Computed values

cubic LaB6 (Pm-3m, cubic) by GGA-PBEsol -> D(E) averaged from about 0.2 eV below to about 0.2 eV above EF 0.128 states/eV per atom